Calculated properties

Within AM05, WCrN2 [Pmm2] (biaxially strained by +1.6% in the (001) plane, cell otherwise fixed) is found to have a DOS near EF (about ±0.2 eV) of 0.670 states/eV per atom and an avg. Fermi velocity vF of 3.184 10⁵ m/s.
Within TM, Zr3PdNiCuAl3 [P-6] is found to have a DOS near EF (about ±0.2 eV) of 0.616 states/eV per atom.
Within LAK, PbFeBa2O6 [Fm-3m] (remark: not the ground state) is found to have a DOS near EF (about ±0.2 eV) of 0.118 states/eV per atom, a spin polarization near the Fermi level of 95.83 % and a largest local spin magnetic moment μ_spin of 3.523 μB.
Within DFT-PBEsol, rutile vanadium dioxide is found to have a DOS near EF (about ±0.2 eV) of 0.499 states/eV per atom, a spin polarization near the Fermi level of 86.86 %, a largest local spin magnetic moment μ_spin of 1.001 μB and a total energy relative to the CaF₂-type structure of -284.8 meV per atom.
Ag5Mg4Sr [P4/mmm] was studied in DFT-HSE06 (remark: doubtful), where its DOS near EF (about ±0.2 eV) equals 0.370 states/eV per atom.
Within DFT-HSE06, VTi3S6 [R-3] is found to have a DOS near EF (about ±0.2 eV) of 0.283 states/eV per atom, a spin polarization near the Fermi level of -8.06 % and a largest local spin magnetic moment μ_spin of 2.112 μB.
NiPt2Fe3Mn2 [Pmm2] (at 3 GPa) was studied in DFT-HSE06 (remark: not the ground state; doubtful: it relaxed to a cell whose proportions differ from the given one's by over 8%), where its DOS near EF (about ±0.2 eV) equals 0.228 states/eV per atom, its spin polarization near the Fermi level equals -9.76 % and its largest local spin magnetic moment μ_spin equals 4.202 μB.
Rh5Ge [C2/m] was studied in DFT-r2SCAN, where its DOS near EF (about ±0.2 eV) equals 1.120 states/eV per atom.
Within DFT-PBEsol, Sc3SiS2 [Immm] ((001) biaxial strain, ε = -0.5%) is found to have a DOS near EF (about ±0.2 eV) of 0.314 states/eV per atom, an E_strained − E_unstrained of 0.560 meV per atom and an avg. in-plane stress (+ = tension) of -1.010 GPa.
Within revTPSS, Ga3InN3Sb [Cm] ((001) biaxial strain, ε = +2.4%) (remark: doubtful) is found to have a DOS near EF (about ±0.2 eV) of 0.149 states/eV per atom.
Within DFT-r2SCAN, GaS [Fm-3m] (on the lattice of GaSe) is found to have a DOS near EF (about ±0.2 eV) of 0.474 states/eV per atom, an avg. Fermi velocity vF of 7.718 10⁵ m/s, a C11 of 8.51 GPa, a C12 of 52.29 GPa and a C44 of 29.29 GPa.
Within DFT-HSE06, AuNi6Ir [P4/mmm] is found to have a DOS near EF (about ±0.2 eV) of 0.315 states/eV per atom, a spin polarization near the Fermi level of -35.99 % and a largest local spin magnetic moment μ_spin of 1.073 μB.
Within DFT-HSE06, Ti3GeO [Pm-3m] is found to have a DOS near EF (about ±0.2 eV) of 0.456 states/eV per atom, a spin polarization near the Fermi level of -4.68 % and a largest local spin magnetic moment μ_spin of 0.816 μB.
Within rVV10, HfTi3CN3 [P4/mmm] is found to have a DOS near EF (about ±0.2 eV) of 0.409 states/eV per atom.
Lu6PtIn2 [P-62m] was studied in LDA (VWN), where its DOS near EF (about ±0.2 eV) equals 1.284 states/eV per atom.
Within LDA (VWN), Co4RuNb [F-43m] is found to have a DOS near EF (about ±0.2 eV) of 1.601 states/eV per atom, a spin polarization near the Fermi level of -33.42 % and a largest local spin magnetic moment μ_spin of 1.155 μB.
Within DFT-PBEsol, Co5Pd [P-3m1] is found to have a DOS near EF (about ±0.2 eV) of 1.091 states/eV per atom, a spin polarization near the Fermi level of -70.77 % and a largest local spin magnetic moment μ_spin of 1.719 μB.
Within DFT-r2SCAN, TaNb2SiGe5 [C2] (biaxially strained by +2.4% in the (001) plane, cell otherwise fixed) is found to have a DOS near EF (about ±0.2 eV) of 0.362 states/eV per atom, an E_strained − E_unstrained of 20.08 meV per atom and an avg. in-plane stress (+ = tension) of 7.951 GPa.
Within DFT-HSE06, SbO2 (antimony tetroxide) [I4_1/amd] is found to have a DOS near EF (about ±0.2 eV) of 0.151 states/eV per atom.
Ni7Ti [P-6m2] (cell parameters taken from VNi7) was studied in DFT-PBEsol (remark: doubtful), where its DOS near EF (about ±0.2 eV) equals 1.485 states/eV per atom and its spin polarization near the Fermi level equals -42.45 %.
Al6NiRh3 [Amm2] (at 4 GPa) was studied in r²SCAN+rVV10, where its DOS near EF (about ±0.2 eV) equals 0.426 states/eV per atom.
SnAgPd2 [P4/mmm] was studied in WC, where its DOS near EF (about ±0.2 eV) equals 0.617 states/eV per atom.
Within DFT-r2SCAN, FeCr4 [I4/m] is found to have a DOS near EF (about ±0.2 eV) of 0.799 states/eV per atom, a spin polarization near the Fermi level of 32.97 % and a largest local spin magnetic moment μ_spin of 2.392 μB.
NiTa4 [I4/m] (cell parameters taken from Ta4Pd) was studied in DFT-r2SCAN, where its DOS near EF (about ±0.2 eV) equals 1.087 states/eV per atom.
Within HSE12, PbSn3Co2 [Fmm2] (cell parameters taken from Rh2Sn3Pb) is found to have a DOS near EF (about ±0.2 eV) of 0.365 states/eV per atom.
Within DFT-r2SCAN, GaFe6Ta [P4/mmm] (uniaxial strain ε = -1.5% along [001]) is found to have a DOS near EF (about ±0.2 eV) of 0.417 states/eV per atom, a spin polarization near the Fermi level of -55.24 % and a largest local spin magnetic moment μ_spin of 2.345 μB.
Within HISS, Cu3Ni4 [I4/mmm] is found to have a DOS near EF (about ±0.2 eV) of 0.273 states/eV per atom, a spin polarization near the Fermi level of -33.70 % and a largest local spin magnetic moment μ_spin of 0.797 μB.
Within DFT (LDA), IrAgCuBr6 [R3] (biaxially strained by +2.4% in the (0001) plane, cell otherwise fixed) is found to have a DOS near EF (about ±0.2 eV) of 1.057 states/eV per atom.
Within DFT-r2SCAN, AlFe7 [I4/mmm] is found to have a DOS near EF (about ±0.2 eV) of 0.492 states/eV per atom, a spin polarization near the Fermi level of -32.62 % and a largest local spin magnetic moment μ_spin of 2.698 μB.
Within LDA (VWN), SnAu4Sc [F-43m] (cell parameters taken from ScCu4Sn) is found to have a DOS near EF (about ±0.2 eV) of 0.577 states/eV per atom.
ZnTa2 [Fmmm] (uniaxial strain ε = +2% along [010]) was studied in DFT-r2SCAN, where its DOS near EF (about ±0.2 eV) equals 0.699 states/eV per atom, its avg. Fermi velocity vF equals 4.618 10⁵ m/s, its E_strained − E_unstrained equals 3.574 meV per atom and its stress along the uniaxial loading direction (positive for tension) equals 3.267 GPa.
BaPdBi2 [Cmcm] was studied in HISS, where its DOS near EF (about ±0.2 eV) equals 0.302 states/eV per atom.